First-principles data

ωB97M-V without VV10//ωB97X-D3(BJ) gives gaseous Si(nPr)(OMe) (name: methoxo(propyl)silicon) a dipole moment of 0.74 D.
PBE0-D3(BJ) gives gaseous MgCp(NEt2) a dipole moment of 0.50 D, a HOMO energy of -5.14 eV, a calculated HOMO-LUMO gap of 4.82 eV, a zero-point energy of 580.4 kJ/mol, a standard entropy at 298 K of 470 J/(mol K) and a harmonic wavenumber of the strongest infrared band of 802 cm-1.
PBE0-D3(BJ) predicts that gaseous SiF4(py) (py: pyridine) has a dipole moment of 7.88 D, a HOMO energy of -8.72 eV, a calculated HOMO-LUMO gap of 6.60 eV, a zero-point energy of 273.9 kJ/mol, a standard entropy at 298 K of 417 J/(mol K) and a harmonic wavenumber of the strongest infrared band of 850 cm-1.
ωB97M-V without VV10//ωB97X-D3(BJ) predicts that gaseous SiCpH2 (name: (cyclopentadienyl)dihydridosilicon) has a dipole moment of 0.45 D.
scalar-relativistic r²SCAN predicts that an isolated pair of neutral Sc and Hf atoms (lowest electronic state found, positive if the Hf end is positive) has a dipole moment (0.3 Å apart) of 1.13 D, a dipole moment (0.35 Å apart) of -0.82 D, a dipole moment (0.4 Å apart) of 0.11 D, a dipole moment (0.45 Å apart) of -0.11 D, a dipole moment (0.5 Å apart) of -0.32 D and a dipole moment (0.6 Å apart) of -0.31 D.
rev-vdW-DF2 gives gaseous AlC9H19N2, the monomer of Al2(C7H13N2)2(Me)4 (C7H13N2 has SMILES CC(C)[N-]C1=NCCC1) (from the crystal with space group P21/c, 2 formula units per primitive cell) a dipole moment of 3.90 D and a lowest harmonic wavenumber of 27 cm-1.
ωB97X-D3(BJ) gives gaseous HfCl3I a dipole moment of 0.43 D.
ωB97M-V without VV10//ωB97X-D3(BJ) gives gaseous MgCl(NCO) (name: chloro(isocyanato)magnesium) a dipole moment of 1.38 D.
scalar-relativistic r²SCAN predicts that an isolated pair of neutral Fe and Xe atoms (lowest electronic state found, positive if the Xe end is positive) has a dipole moment (0.7 Å apart) of 0.42 D, a dipole moment (0.8 Å apart) of 2.08 D, a dipole moment (0.9 Å apart) of 0.39 D, a dipole moment (1 Å apart) of 0.17 D, a dipole moment (1.1 Å apart) of 0.52 D and a dipole moment (1.2 Å apart) of 0.01 D.
ωB97M-V without VV10//ωB97X-D3(BJ) predicts that gaseous Rh(EtCp)(cod) (name: (1,5-cyclooctadiene)(ethylcyclopentadienyl)rhodium) has a dipole moment of 0.40 D.
scalar-relativistic r²SCAN gives an isolated pair of neutral Cl and Lu atoms (lowest electronic state found, positive if the Lu end is positive) a dipole moment (0.3 Å apart) of 3.79 D, a dipole moment (0.35 Å apart) of 0.40 D, a dipole moment (0.4 Å apart) of -1.39 D, a dipole moment (0.45 Å apart) of -2.37 D, a dipole moment (0.5 Å apart) of 1.26 D and a dipole moment (0.6 Å apart) of 1.74 D.
ωB97X-D3(BJ) predicts that gaseous Ru(OC6H5)(EtCp) has a dipole moment of 2.80 D.
PBE0-D3(BJ) predicts that gaseous CoCl2(NMe3) has a dipole moment of 6.36 D, a HOMO energy of -7.48 eV, a calculated HOMO-LUMO gap of 5.06 eV, a zero-point energy of 330.1 kJ/mol, a standard entropy at 298 K of 437 J/(mol K) and a harmonic wavenumber of the strongest infrared band of 3028 cm-1.
ωB97X-D3(BJ) predicts that gaseous BHBr2 has a dipole moment of 0.44 D.
ωB97X-D3(BJ) predicts that gaseous TaBr5 has a dipole moment of 0.01 D.
PBE0-D3(BJ) gives gaseous MnCl(CO)5 a dipole moment of 3.20 D, a HOMO energy of -7.52 eV, a calculated HOMO-LUMO gap of 5.35 eV, a zero-point energy of 118.4 kJ/mol, a standard entropy at 298 K of 464 J/(mol K) and a harmonic wavenumber of the strongest infrared band of 2160 cm-1.
PBE0-D3(BJ) gives gaseous BHCl2 a dipole moment of 0.47 D, a HOMO energy of -9.27 eV, a calculated HOMO-LUMO gap of 7.47 eV, a zero-point energy of 39.0 kJ/mol and a standard entropy at 298 K of 268 J/(mol K).
PBE0-D3(BJ) gives gaseous Zr(nPr)(NMe2)3 a dipole moment of 1.43 D, a HOMO energy of -5.86 eV, a calculated HOMO-LUMO gap of 5.56 eV, a zero-point energy of 881.4 kJ/mol, a standard entropy at 298 K of 623 J/(mol K) and a harmonic wavenumber of the strongest infrared band of 2967 cm-1.
ωB97X-D3(BJ) gives gaseous Ru(cyclo[C(CH(CH3)2)CHCHC(CH2)CHCH])(tmm) (tmm: trimethylenemethane) a dipole moment of 2.05 D.
scalar-relativistic r²SCAN predicts that the Na–Br pair (neutral atoms, isolated) (lowest electronic state found, positive if the Br end is positive) has a dipole moment (1.1 Å apart) of -1.28 D, a dipole moment (1.2 Å apart) of -2.11 D, a dipole moment (1.3 Å apart) of -3.17 D, a dipole moment (1.4 Å apart) of -4.28 D, a dipole moment (1.5 Å apart) of -5.20 D and a dipole moment (1.6 Å apart) of -5.82 D.
PBE0-D3(BJ) predicts that gaseous CH3C(CH2)NCH2 has a dipole moment of 1.20 D, a HOMO energy of -6.78 eV, a calculated HOMO-LUMO gap of 5.87 eV, a zero-point energy of 266.6 kJ/mol and a standard entropy at 298 K of 316 J/(mol K).
scalar-relativistic r²SCAN gives the F–Re pair (neutral atoms, isolated) (lowest electronic state found, positive if the Re end is positive) a dipole moment (0.5 Å apart) of -1.83 D, a dipole moment (0.6 Å apart) of -2.71 D, a dipole moment (0.7 Å apart) of -4.65 D, a dipole moment (0.8 Å apart) of -4.72 D, a dipole moment (0.9 Å apart) of -4.20 D and a dipole moment (1 Å apart) of -3.38 D.
PBE0-D3(BJ) gives gaseous Ti(NCO)(OMe)3 a dipole moment of 5.14 D, a HOMO energy of -7.86 eV, a calculated HOMO-LUMO gap of 6.55 eV, a zero-point energy of 364.0 kJ/mol, a standard entropy at 298 K of 519 J/(mol K) and a harmonic wavenumber of the strongest infrared band of 2348 cm-1.
PBE0-D3(BJ) predicts that gaseous [BCl2(NH2)]2 has a dipole moment of 0.02 D, a HOMO energy of -8.66 eV, a calculated HOMO-LUMO gap of 8.10 eV, a zero-point energy of 192.7 kJ/mol, a standard entropy at 298 K of 385 J/(mol K) and a harmonic wavenumber of the strongest infrared band of 1106 cm-1.